- tetradymite-type Bi$_{2}$Te$_{2}$Se (space group R$\bar{3}$m, No. 166), +1.5% [1$\bar{1}$00] uniaxial strain: rVV10 volume per atom 34.2 Å³/atom
- Na2TaBr6 (space group Fm-3m): PBEsol volume per atom 29.3 Å³/atom
- Tl$_{2}$H$_{4}$AsPO$_{8}$ (space group C2, No. 5): MACE-MPA-0 (machine-learned potential) volume per atom 14.8 Å³/atom
- Mg2Hg2S3Te (space group R3m): MACE-MPA-0+D3(BJ) (machine-learned potential) volume per atom 26.9 Å³/atom
- TiPd$_{2}$ (space group I4/mmm, No. 139), under an applied pressure of 10 GPa: MEAM (force field) volume per atom 14.3 Å³/atom
- Ga$_{2}$AlP$_{3}$ (space group Cm, No. 8), under an applied pressure of 4 GPa: CHGNet 0.3.0 (machine-learned potential) volume per atom 19.9 Å³/atom
- NbCo2Al5 (space group I4/mmm): N12 volume per atom 13.3 Å³/atom
- Cu$_{2}$PbS$_{2}$Te (space group Imm2, No. 44), under an applied pressure of 1.5 GPa: r2SCAN (remark: doubtful: it relaxed to a cell whose proportions differ from the given one's by over 8%) volume per atom 23.1 Å³/atom